Computed values

- CuLi2O2 (space group C2/m), point defect S_O, on 1 of 12 sublattice sites: optPBE-vdW (remark: doubtful: the moment doesn't fit the electron count, so bands are partly filled on this k-mesh) total spin magnetic moment of the cell 5.424 Bohr magnetons, maximum spin magnetic moment on a single atom 0.543 Bohr magnetons
- Zn2SiO4-V, point defect Co_Zn (site 2 of 3), on 1 of 8 sublattice sites: optB88-vdW total spin magnetic moment of the cell 3 Bohr magnetons, maximum spin magnetic moment on a single atom 2.588 Bohr magnetons
- wurtzite-stannite ZnCu2SiS4, point defect I_S (site 1 of 3), 12.5% I doping: r2SCAN+D3(BJ)-ATM total spin magnetic moment of the cell 0.998 Bohr magnetons, maximum spin magnetic moment on a single atom 0.213 Bohr magnetons
- Zr2La2O7 (space group Fd-3m), point defect Br_O (next to 4 La), on 1 of 28 sublattice sites: AM05 total spin magnetic moment of the cell 1 Bohr magnetons, maximum spin magnetic moment on a single atom 0.209 Bohr magnetons
- cubic tin(II) telluride, substitutional rhenium impurity at the tin site, substitution level 1/16: DFT-r2SCAN (remark: doubtful) total spin magnetic moment of the cell 1 Bohr magnetons
- Au2KRbS2 (space group Amm2), point defect As_S (6-fold site), on 1 of 8 sublattice sites: DFT (LDA) total spin magnetic moment of the cell 0.997 Bohr magnetons, maximum spin magnetic moment on a single atom 0.240 Bohr magnetons
- LaFeAl2O6 (space group R3), F substituting for O (site 1 of 2), 4.17% F: optB88-vdW (remark: not the ground state) total spin magnetic moment of the cell 19 Bohr magnetons, maximum spin magnetic moment on a single atom 3.969 Bohr magnetons
- zircon-type ZrSiO4, point defect Rh_Zr, on 1 of 6 sublattice sites: DFT-r2SCAN (remark: doubtful: the moment doesn't fit the electron count, so bands are partly filled on this k-mesh) total spin magnetic moment of the cell 3.222 Bohr magnetons, maximum spin magnetic moment on a single atom 1.881 Bohr magnetons
- AgYTe2O8 (space group I-4), point defect Nb_Te (site 1 of 2), on 1 of 8 sublattice sites: DFT-PBEsol total spin magnetic moment of the cell 1 Bohr magnetons, maximum spin magnetic moment on a single atom 0.157 Bohr magnetons
- YH6Cu3O6Cl3 (space group P-3m1), point defect Se_Cl (14-fold site), on 1 of 6 sublattice sites: LDA+U (remark: not the ground state; doubtful) total spin magnetic moment of the cell 5 Bohr magnetons, maximum spin magnetic moment on a single atom 0.672 Bohr magnetons
- ordered InP0.8As0.2 (space group I-4), point defect V_In^0 (next to 1 As and 3 P), cell size N_atoms = 30: B3LYP (remark: doubtful: the k-mesh, or the interpolation on it, may be too coarse) total spin magnetic moment of the cell 3 Bohr magnetons, maximum spin magnetic moment on a single atom 0.283 Bohr magnetons
- rock-salt GaN (space group Fm-3m), Nb substituting for Ga, 1 in 27: LDA (VWN) (remark: doubtful: the moment doesn't fit the electron count, so bands are partly filled on this k-mesh) total spin magnetic moment of the cell 0.667 Bohr magnetons, maximum spin magnetic moment on a single atom 0.389 Bohr magnetons
- AlGaB2P4 (space group Cm), point defect V_B^0 (site 1 of 2), cell size N_atoms = 32: DFT-r2SCAN (remark: doubtful) total spin magnetic moment of the cell 0.316 Bohr magnetons, maximum spin magnetic moment on a single atom 0.242 Bohr magnetons
- ZrLa2SrO6 (space group R3), point defect V_La^0 (site 1 of 2), cell size N_atoms = 70: r2SCAN+D3(BJ) total spin magnetic moment of the cell 3 Bohr magnetons, maximum spin magnetic moment on a single atom 0.588 Bohr magnetons
- SnFrBr3 (space group Pm-3m), point defect Al_Sn, 25% Al doping: DFT-r2SCAN (remark: doubtful) total spin magnetic moment of the cell 0.407 Bohr magnetons, maximum spin magnetic moment on a single atom 0.129 Bohr magnetons
- LiNaSiH6 (space group P312), point defect Na_Si^0, cell size N_atoms = 72: TASK (remark: doubtful: the moment doesn't fit the electron count, so bands are partly filled on this k-mesh) total spin magnetic moment of the cell 0.555 Bohr magnetons, maximum spin magnetic moment on a single atom 0.021 Bohr magnetons